{"compound": "amorphous Si3N4", "system": "reaction Si-N + HF → Si-F + H-N of one molecule with one Si-N bond, at one 1.66 Å bond picked for a low transition state, with the attacked Si bonded to 4 N, and the leaving N to 3 Si at angles of 113° and 121° to the bond", "method": "PBE0-D3(BJ) on r2SCAN+rVV10 geometries", "remark": "a learned potential made the glass; the attacked bond doesn't fully break", "calculated Γ-point band gap of the cell at the transition state [eV]": 5.31, "calculated Γ-point band gap of the product supercell [eV]": 5.28}
{"compound": "fluorosilicate glass (SiOF) with 7 atomic percent fluorine (model composition Si₃₆F₈O₆₈)", "system": "reaction Si-O + HCl → Si-Cl + H-O of one molecule with one Si-O bond, one bond selected for low E_TS, r = 1.63 Å, CN(attacked Si) = 4 O, CN(leaving O) = 2 Si, θ(Si–O–Si) = 132°", "method": "PBE0-D3(BJ) on r2SCAN+rVV10 geometries", "remark": "the glass is a bond-switching model; the highest of 2 saddles", "calculated Γ-point band gap of the cell at the transition state [eV]": 7.73}
{"compound": "amorphous SiBCN with 8% H (modelled as Si28B24N54C8H10)", "system": "reaction B-N + H2 → B-H + H-N of one molecule with one B-N bond, at one 1.44 Å bond picked for a low product, with the attacked B bonded to 2 N and 1 C, and the leaving N to 1 H and 2 B at angles of 104° and 114° to the bond", "method": "PBE0-D3(BJ) on r2SCAN+rVV10 geometries", "remark": "the glass is a bond-switching model; this glass's gap and easiest reactions may be those of defects", "calculated Γ-point band gap of the cell before the molecule is introduced [eV]": 4.09, "calculated reactant-state energy gap of the cell at the Gamma point (molecule alongside) [eV]": 4.09, "calculated Γ-point band gap of the product supercell [eV]": 4.24}
{"compound": "amorphous-phase HfO₂", "system": "reaction Hf-O + H2 → Hf-H + H-O of one molecule with one Hf-O bond, for cleavage of one 2.35 Å bond selected for a low transition-state energy, where the attacked Hf has 6 O neighbors and the departing O has 3 Hf neighbors, with angles of 101° and 139° to the bond at that O", "method": "PBE0-D3(BJ) on r2SCAN+rVV10 geometries", "remark": "a learned potential made the glass", "calculated Γ-point band gap of the cell before the molecule is introduced [eV]": 6.44, "calculated reactant-state energy gap of the cell at the Gamma point (molecule alongside) [eV]": 6.50, "calculated Γ-point band gap of the cell at the transition state [eV]": 6.23, "calculated Γ-point band gap of the product supercell [eV]": 6.29}
{"compound": "OSG (SiCOH) with one methyl group per Si atom (modeled as Si₂₂C₂₂O₃₃H₆₆)", "system": "reaction Si-O + H2O → Si-OH + H-O of one molecule with one Si-O bond, single typical site: bond length 1.62 Å, Si under attack with 3 O and 1 C neighbors, departing O with 2 Si neighbors and a bond angle of 168°", "method": "PBE0-D3(BJ) on r2SCAN+rVV10 geometries", "remark": "the glass is a bond-switching model", "calculated Γ-point band gap of the cell before the molecule is introduced [eV]": 7.65, "calculated reactant-state energy gap of the cell at the Gamma point (molecule alongside) [eV]": 7.65, "calculated Γ-point band gap of the cell at the transition state [eV]": 7.40, "calculated Γ-point band gap of the product supercell [eV]": 7.68}
{"compound": "amorphous-phase Si₄O₅N₂", "system": "reaction Si-O + H2O → Si-OH + H-O of one molecule with one Si-O bond, local geometry of one 1.67 Å bond selected for low product-state energy: target Si linked to 3 O and 1 N, outgoing O to 2 Si with a bridging angle of 91°", "method": "r2SCAN+rVV10", "remark": "a learned potential made the glass", "calculated Γ-point band gap of the cell before the molecule is introduced [eV]": 4.25, "calculated reactant-state energy gap of the cell at the Gamma point (molecule alongside) [eV]": 4.36, "calculated Γ-point band gap of the product supercell [eV]": 4.35}
{"compound": "amorphous SiOCN (hydrogen content 11 at.%, cell composition Si₄₀O₄₀N₁₈C₁₀H₁₄)", "system": "reaction Si-N + H2O → Si-OH + H-N of one molecule with one Si-N bond, one typical 1.72 Å Si–N bond, bonded neighbours: 2 O and 2 N for the target Si, 3 Si for the outgoing N, whose back-bonds lie at 122° and 127° to the bond", "method": "PBE0-D3(BJ) on r2SCAN+rVV10 geometries", "remark": "the glass is a bond-switching model", "calculated Γ-point band gap of the cell before the molecule is introduced [eV]": 6.04, "calculated reactant-state energy gap of the cell at the Gamma point (molecule alongside) [eV]": 6.05}
{"compound": "a-SiO₂ (1 OH per 6 Si, Si₃₆O₇₅H₆ supercell)", "system": "reaction Si-O + NH3 → Si-NH2 + H-O of one molecule with one Si-O bond, scission of a representative 1.62 Å bond, with 4 O around the attacked silicon and 2 Si subtending 137° at the leaving oxygen", "method": "PBE0-D3(BJ) on r2SCAN+rVV10 geometries", "remark": "the glass is a bond-switching model", "calculated Γ-point band gap of the cell before the molecule is introduced [eV]": 8.32, "calculated reactant-state energy gap of the cell at the Gamma point (molecule alongside) [eV]": 6.68, "calculated Γ-point band gap of the cell at the transition state [eV]": 6.83, "calculated Γ-point band gap of the product supercell [eV]": 7.23}